Formula, Case, Method, Remark, Length of the shortest molybdenum–molybdenum bond [Å], Maximum bond distance r_max(Mo–Mo) [Å], Length of the Mo-C bond to the adsorbed species [Å]
bare (110)-oriented molybdenum surface, "surface Mo atom (bonded to 10 Mo, and to C of the adsorbate; level with the adsorbate-free surface's top heavy atom; one of 8 alike) beside the adsorbed product of the step AlMe* → Al* + Me* (earlier: AlMe3 monomer dissociates at its bond to Me, then the fragment gives Me to the face), adsorbed at a surface density of 0.89 × 10¹⁴ per cm²", r²SCAN+rVV10, the product may have lower forms, 2.63, 3.20, 2.45